[r²SCAN+U+rVV10] MnNa4Cl6F (space group I-4m2, No. 119): Bader volume averaged over Na sites = 9.7 Å^3, Bader volume averaged over Mn sites = 9.5 Å^3, Bader volume averaged over Cl sites = 33.2 Å^3, Bader volume averaged over F sites = 19.1 Å^3